DFT results

GeO2 (amorphous), reaction Ge-O + NH3 → Ge-NH2 + H-O of one molecule with one Ge-O bond, at one 1.75 Å bond picked for a low transition state, with the attacked Ge bonded to 4 O, and the leaving O to 2 Ge at an angle of 160° to the bond, with the molecule beside it, before it reacts
functional: r2SCAN+rVV10
remark: a learned potential made the glass
distance from the attacked Ge to the leaving O: 1.83 Å
distance from the attacked Ge to the molecule's N: 2.05 Å
distance from the molecule's N to the transferred H: 1.03 Å
distance from the leaving O to the transferred H: 2.62 Å